DFT results

1. the reactant complex of the gas-phase ligand exchange ReCl5 + SiH(CH3)3 → ReHCl4 + SiCl(CH3)3, triplet: ωB97X-V Re-Cl bond length (bond that breaks during the reaction) 2.27 angstrom, rhenium-chlorine bond order from Mayer analysis for the bond that the reaction breaks 1.09, Si-H bond length (bond that breaks during the reaction) 1.55 angstrom, silicon-hydrogen bond order from Mayer analysis for the bond that the reaction breaks 0.52, rhenium–hydrogen distance for the bond that the reaction forms 1.86 angstrom, bond order (Mayer) of the Re–H bond formed on going from reactants to products 0.33
2. an intermediate of the gas-phase ligand exchange ReCl5 + BH3 → ReHCl4 + BH2Cl, triplet, with both the old and the new bonds: ωB97X-D3(BJ) Re-Cl bond length (bond that breaks during the reaction) 2.42 angstrom, rhenium-chlorine bond order from Mayer analysis for the bond that the reaction breaks 0.56, B-H bond length (bond that breaks during the reaction) 1.35 angstrom, boron-hydrogen bond order from Mayer analysis for the bond that the reaction breaks 0.47, rhenium–hydrogen distance for the bond that the reaction forms 1.83 angstrom, bond order (Mayer) of the Re–H bond formed on going from reactants to products 0.44